DFT results

| Crystal | Symmetry | Functional | Result |
|---|---|---|---|
| PdTi<sub>4</sub>Zn<sub>3</sub> | Pmma, orthorhombic | DFT-r2SCAN | highest spin moment in any atom-centred sphere 0.82 Bohr magnetons; E(best non-AM order) − E(best AM order) -37 meV per magnetic atom |
| Mn2Pd2PtCu2 | C2/m | DFT-r2SCAN | highest spin moment in any atom-centred sphere 4.05 Bohr magnetons |